Calculated properties

- orthorhombic NaCa7Cu6O12Cl4 [#38]: r²SCAN+rVV10 theoretical bandgap 0.00 eV
- tetragonal YSc2TlN [#123], (110) surface plane: r2SCAN E_surf 1.54 J/m^2
- monoclinic Ca3HgO2(O2)2 [#5]: HSEsol theoretical direct band gap 2.92 eV, theoretical energy gap including spin-orbit interaction 2.89 eV, density 4.83 g/cm³, energy relative to the most stable decomposition products 12 meV per atom
- orthorhombic FeNi2Pd3 [#65]: r2SCAN density 10.37 g/cm³, energy relative to the most stable decomposition products 57 meV per atom, energy of cohesion 4.45 eV per atom, N(EF) 0.72 per eV per atom
- NiGa2 [Fm-3m]: r2SCAN density 7.39 g/cm³, energy of cohesion 3.76 eV per atom, N(EF) 0.39 per eV per atom
- monoclinic InV3O9 [#15]: r2SCAN density 3.14 g/cm³, energy relative to the most stable decomposition products 2 meV per atom, energy of cohesion 5.61 eV per atom
- tetragonal TcSn15Ge32Si16 [#81]: r2SCAN (remark: the magnetic order is undecided) maximum local magnetic moment 0.79 μ_B, magnetisation μ0M 0.00 T
- triclinic FeMo3S4 [#2]: r2SCAN theoretical bandgap 0.46 eV
- tetragonal BaCd2WN4 [#121], face: (0 0 1): a learned potential, on slabs that it relaxed and DFT didn't ⟨γ⟩_Wulff (MLIP-relaxed slabs, not DFT-relaxed) 1.14 J/m^2, Wulff area fraction of the main facet family from slabs relaxed with a machine-learning potential but not with DFT 86 %, Wulff shape flatness (MLIP-relaxed slabs, no DFT relaxation) 1.14, Wulff shape elongation (MLIP-relaxed slabs, no DFT relaxation) 1, sphericity of the equilibrium crystal shape from slabs relaxed with a machine-learning potential rather than DFT 0.89, {001} contribution to the surface area of the equilibrium crystal shape (ECS), from slabs optimized with an ML potential rather than DFT 7 %
- RhPd2Au3Be4 [Amm2], (001) surface: RPBE RPBE-calculated hydrogen adsorption energy ΔE_H* -0.14 eV
- cubic AgAsO3 [#216]: HSE06 theoretical direct band gap 1.30 eV, theoretical energy gap including spin-orbit interaction 1.06 eV
- monoclinic copper(II) metasilicate (CuSiO3) [#12], (10-1) surface plane: r²SCAN+U+rVV10 E_surf 0.15 J/m^2
- monoclinic CaGa4O7 [#11]: r2SCAN total magnetic moment per atom 0.00 μB/atom
- Th2GeTe [R-3m]: r2SCAN E_f -1.18 eV per atom
- hexagonal MnCo6B3 [#186], hydrogen in an interstitial position: r2SCAN binding energy of an extra hydrogen atom to the host lattice -0.33 eV, ΔV_rel(H_i) 1.7 Å3, net cell magnetic moment change ΔM for one added H atom -0.11 μ_B, net moment loss −ΔM on addition of one H atom 0.11 μ_B
- C40 vanadium disilicide: PBEsol E_f -0.59 eV per atom; vs experiment: formation enthalpy = -125.6 kJ/mol (hexagonal)
- triclinic Tl2HgCdInTa3O14 [#2]: a fit to the RPA's screening (on r²SCAN's bands) screening wavenumber 1.37 Å⁻¹
- tetragonal KCoO [#139]: r2SCAN maximum local magnetic moment 1.76 μ_B, magnetisation μ0M 0.40 T, E(lowest non-FM order) − E(FM) 3 meV per magnetic atom
- Zn9Ge8Ta2O30 [R3]: r2SCAN E_f -1.93 eV per atom
- hexagonal PtHgTl [#189]: LDA E_f 0.00 eV per atom
- β-dipotassium sulfate: PBEsol theoretical bandgap 5.42 eV
- tetragonal Li2Ag8Pb5Mg5S20 [#82]: r2SCAN density 4.57 g/cm³, energy relative to the most stable decomposition products 100 meV per atom, energy of cohesion 3.34 eV per atom
- tetragonal Ba2LaCu2TaO9 [#123]: r2SCAN bulk modulus B0 161 GPa
- monoclinic Li7RhO16 [#12]: a learned potential, on a structure that the potential relaxed and DFT didn't volume after relaxation with a machine-learning interatomic potential instead of DFT 8.93 Å3/atom, MLIP formation energy (MLIP-relaxed structure, no DFT relaxation) -0.959 eV per atom, ML-potential decomposition energy (negative if stable, structure relaxed by the potential and not by DFT) 138 meV per atom
- monoclinic Ti8MoC6Sb2 [#8]: PBEsol theoretical bandgap 0.00 eV
- rhombohedral Pr2CCl2 [#166]: r²SCAN+rVV10 V/N 24.9 Å3/atom
- orthorhombic Ho2PtGe6 [#64], element: Pt: r2SCAN surface energy of the most stable facet and termination 0.90 J/m^2, Φ (lowest-energy face, lowest-energy termination) 4.41 eV, proportion of platinum on the lowest-energy crystal face as viewed from above 0.00 %
- ZrNbSi [I4/mmm]: r2SCAN theoretical bandgap 0.00 eV
- trigonal Ba3MgSi2O8 [#147], (10-10) surface plane: r2SCAN ionisation energy 5.61 eV
- orthorhombic Sc2InO [#63], (001) surface plane: r²SCAN+rVV10 E_surf 1.46 J/m^2
- Mg3N6Te2 [R-3]: r²SCAN+rVV10 total magnetic moment per atom 0.00 μB/atom
- hexagonal W2TeSe3 [#194]: r²SCAN+rVV10 density 9.18 g/cm³, energy relative to the most stable decomposition products 19 meV per atom, energy of cohesion 5.01 eV per atom